DFT results

| Formula | Space group | System | Theory | Remark | Result |
|---|---|---|---|---|---|
| Ni3Si | Pm-3m | Si on Ni's site paired with one Ni vacancy | r²SCAN | this method missed its lab check on diffusion in compounds; uses lower magnetic states in which it wasn't relaxed | E_f,eff (300 °C, stoichiometric composition) 2.32 eV |
| the Al vacancy on Al-terminated D022 Al3Ta(001) | - | ideal cut, lowest-energy termination | RPBE | not checked against measurements; this ideal face wouldn't be stable in equilibrium | effective formation energy with chemical potentials set by the stoichiometric bulk crystal at 300 °C 0.02 eV |
| Si adatom on RuSi(110) (CsCl-type, Ru/Si-terminated) | - | ideal cut | r²SCAN | not checked against measurements | effective formation energy with chemical potentials set by the stoichiometric bulk crystal at 300 °C 0.17 eV |
| orthorhombic HfSi (hafnium monosilicide) | Pnma | Hf–Si vacancy pair | r²SCAN | this method missed its lab check on diffusion in compounds | E_f,eff (300 °C, stoichiometric composition) 3.82 eV |
| Si adatom on the Ca-terminated (010) surface of CrB-type CaSi | - | ideal cut, lowest-energy termination | r²SCAN | not checked against measurements; uses lower magnetic states in which it wasn't relaxed | effective formation energy with chemical potentials set by the stoichiometric bulk crystal at 300 °C 0.54 eV |
| Ti adatom on TiSi(010) (FeB-type, Si/Ti-terminated) | - | ideal cut | GGA-PBEsol | not checked against measurements; its lowest form is Ti on Si's site plus Si adatom; uses lower magnetic states in which it wasn't relaxed; this ideal face wouldn't be stable in equilibrium | effective formation energy with chemical potentials set by the stoichiometric bulk crystal at 300 °C 0.94 eV |
| the V vacancy on Si/V-terminated C40 VSi2(11-20) | - | ideal cut, lowest-energy termination | RPBE | not checked against measurements; a lower form of the defect may exist; uses lower magnetic states in which it wasn't relaxed; this ideal face wouldn't be stable in equilibrium | effective formation energy with chemical potentials set by the stoichiometric bulk crystal at 300 °C 0.24 eV |
| Si-site vacancy at the Si/Zr-terminated surface of the CuAl2-type Zr2Si(101) slab | - | ideal cut, lowest-energy termination | GGA-PBEsol | not checked against measurements; this ideal face wouldn't be stable in equilibrium | effective formation energy with chemical potentials set by the stoichiometric bulk crystal at 300 °C 1.21 eV |
| Ti adatom on Al/Ti-terminated Cmmm Al2Ti(010) | - | ideal cut, lowest-energy termination, with the a axis shorter than b | GGA-PBEsol | not checked against measurements; its lowest form is Ti on Al's site plus Al adatom; uses lower magnetic states in which it wasn't relaxed | effective formation energy with chemical potentials set by the stoichiometric bulk crystal at 300 °C 2.41 eV |
| cubic LuAl2 | Fd-3m | interstitial Lu | RPBE | not checked against measurements; its lowest form is Lu on Al's site plus Al interstitial | E_f,eff (300 °C, stoichiometric composition) 4.48 eV; pairing energy (isolated defects minus complex) for Lu on Al's site and Al interstitial 0.72 eV |
| Cu2Al3 | P-3m1 | interstitial Al | GGA-PBEsol | not checked against measurements | E_f,eff (300 °C, stoichiometric composition) 1.34 eV |
| Ta adatom on the Si/Ta-terminated C40-TaSi2(11-20) surface | - | ideal cut, lowest-energy termination | RPBE | not checked against measurements; this ideal face wouldn't be stable in equilibrium | effective formation energy with chemical potentials set by the stoichiometric bulk crystal at 300 °C 1.02 eV |